RPBE run on chromium iron boride (CrFeB4) (space group #187), Co substitutional on Fe, substitution level 1/4 finished: DOS within ~0.4 eV of E_F = 0.472 states/eV per atom
vdW-DF-C09 run on HfTiSi2 (space group P21/m), neutral Hf interstitial, 32-atom cell finished: DOS within ~0.4 eV of E_F = 0.385 states/eV per atom
DFT (LDA) run on cuprostibite (Cu2Sb), Pb substitutional on Sb, with 12.5% lead finished: DOS within ~0.4 eV of E_F = 0.300 states/eV per atom
DFT (LDA) run on Ni-Cu-Al compound NiCuAl4 (space group #156) finished: DOS within ~0.4 eV of E_F = 0.378 states/eV per atom